{"compound": "Mg1 Rh5", "space_group": "Cm, #8", "method": "r2SCAN", "formation energy from the elements [eV atom⁻¹]": -0.12}
{"compound": "Cu1 Ga4 In1 Te8", "space_group": "P-42m, #111", "method": "r2SCAN+rVV10", "formation energy from the elements [eV atom⁻¹]": -0.36}
{"compound": "F6 Rb2 Te1", "space_group": "I4/m, #87", "method": "r2SCAN", "formation energy from the elements [eV atom⁻¹]": -2.56}
{"compound": "Am1 O4 Rb4", "space_group": "C2/m, #12", "method": "r2SCAN+rVV10", "formation energy from the elements [eV atom⁻¹]": -1.89}
{"compound": "Ag5 La4 Sb7", "space_group": "I-42m, #121", "method": "r2SCAN+rVV10", "formation energy from the elements [eV atom⁻¹]": -0.79}
{"compound": "Na3 Np2 Pa1 Te6", "space_group": "C2/m, #12", "method": "r2SCAN+rVV10", "formation energy from the elements [eV atom⁻¹]": -1.24}
{"compound": "Al1 La4 Si1", "space_group": "R3m, #160", "method": "r2SCAN", "formation energy from the elements [eV atom⁻¹]": -0.38}
{"compound": "Ag2 F8 Hf1 Sr1", "space_group": "Pmmm, #47", "method": "r2SCAN", "formation energy from the elements [eV atom⁻¹]": -3.10}
{"compound": "Cu1 H2 O8 S2", "space_group": "P2_1/c, #14", "method": "r2SCAN", "formation energy from the elements [eV atom⁻¹]": -1.21}
{"compound": "Bi4 Pt2 Rh1", "space_group": "C2/m, #12", "method": "r2SCAN", "formation energy from the elements [eV atom⁻¹]": -0.26}
{"compound": "Cr2VMoO6", "space_group": "R3", "method": "r2SCAN+U", "formation energy from the elements [eV atom⁻¹]": -2.28}
{"compound": "Mg1 Rh6 Si4", "space_group": "P-6m2, #187", "method": "r2SCAN", "formation energy from the elements [eV atom⁻¹]": -0.85}
{"compound": "RbTlPuCl6", "space_group": "Cc", "method": "r2SCAN+U", "formation energy from the elements [eV atom⁻¹]": -1.95}
{"compound": "Ba2 Mg1 O6 Po1", "space_group": "Fm-3m, #225", "method": "r2SCAN", "formation energy from the elements [eV atom⁻¹]": -2.29}
{"compound": "Au1 In1 Pd6", "space_group": "C2/m, #12", "method": "r2SCAN", "formation energy from the elements [eV atom⁻¹]": -0.29}
{"compound": "Sr4Nb2O9", "space_group": "P1", "method": "r2SCAN", "formation energy from the elements [eV atom⁻¹]": -3.10}
{"compound": "Ag1 Pd3 Te1", "space_group": "P2_1/m, #11", "method": "r2SCAN", "formation energy from the elements [eV atom⁻¹]": -0.20}
{"compound": "Cs3 Dy3 Hf1 S8", "space_group": "R-3m, #166", "method": "r2SCAN+rVV10", "formation energy from the elements [eV atom⁻¹]": -2.12}
{"compound": "Pd2V3TeS6", "space_group": "P-62m", "method": "r2SCAN", "formation energy from the elements [eV atom⁻¹]": -0.83}
{"compound": "Sb3 Sr1 Zn3", "space_group": "P6_3/m, #176", "method": "r2SCAN+rVV10", "formation energy from the elements [eV atom⁻¹]": -0.34}
{"compound": "Fr2IrF6", "space_group": "I4/mmm", "method": "r2SCAN", "formation energy from the elements [eV atom⁻¹]": -2.41}
{"compound": "VPtAl2", "space_group": "P4/mmm", "method": "r2SCAN", "formation energy from the elements [eV atom⁻¹]": -0.73}
{"compound": "Ni1 Rh3 Sn4 Sr2", "space_group": "P-4m2, #115", "method": "r2SCAN", "formation energy from the elements [eV atom⁻¹]": -0.58}
{"compound": "Cu3 Ge4 Rh1 Y2", "space_group": "P-4m2, #115", "method": "r2SCAN", "formation energy from the elements [eV atom⁻¹]": -0.58}